Calculated properties

At the HSE level, Ba3Ta4TcO15 (P4/mbm, no. 127) (remark: the magnetic order is undecided) shows a largest atom-resolved magnetic moment of 1.69 μB, a saturation magnetisation μ_0M_s of 0.00 T and a magnetic energy difference ΔE = E_other − EFM (lowest-energy other order) of 0.0 meV per magnetic atom.
At the r2SCAN+U level, Ni3NbO6 (Pna21, no. 33) (remark: the magnetic order is undecided) shows a largest atom-resolved magnetic moment of 1.67 μB, a saturation magnetisation μ_0M_s of 0.11 T and a magnetic energy difference ΔE = E_other − EFM (lowest-energy other order) of -40 meV per magnetic atom.
At the r2SCAN+rVV10 level, Mn3AlAs3 (Cm, no. 8) shows a largest atom-resolved magnetic moment of 4.10 μB, a saturation magnetisation μ_0M_s of 0.00 T, a modulus of the electron spin polarization P(EF) of 0.00 % and a magnetic energy difference ΔE = E_other − EFM (lowest-energy other order) of -106 meV per magnetic atom.
At the r²SCAN level, Zr2Mo6N3 (Pmma, no. 51) shows a largest atom-resolved magnetic moment of 0.88 μB, a saturation magnetisation μ_0M_s of 0.00 T, a modulus of the electron spin polarization P(EF) of 0.00 % and a magnetic energy difference ΔE = E_other − EFM (lowest-energy other order) of -52 meV per magnetic atom.
At the r²SCAN level, YVCo3 (P3m1, no. 156) shows a largest atom-resolved magnetic moment of 2.09 μB, a saturation magnetisation μ_0M_s of 0.00 T and a modulus of the electron spin polarization P(EF) of 0.00 %.
According to r²SCAN, Fe3GaSn2 (P6/mmm, no. 191) has a largest atom-resolved magnetic moment of 2.47 μB, a saturation magnetisation μ_0M_s of 0.00 T, a modulus of the electron spin polarization P(EF) of 0.00 % and a magnetic energy difference ΔE = E_other − EFM (lowest-energy other order) of -15.8 meV per magnetic atom.
At the r²SCAN level, K2ReCl2F4 (P42/mnm, no. 136) (remark: the magnetic order is undecided) shows a largest atom-resolved magnetic moment of 1.44 μB, a saturation magnetisation μ_0M_s of 0.00 T and a magnetic energy difference ΔE = E_other − EFM (lowest-energy other order) of 0.0 meV per magnetic atom.
At the r²SCAN level, La3ScGe3 (Cc, no. 9) (remark: the magnetic order is undecided) shows a largest atom-resolved magnetic moment of 0.18 μB, a saturation magnetisation μ_0M_s of 0.03 T and a modulus of the electron spin polarization P(EF) of 27 %.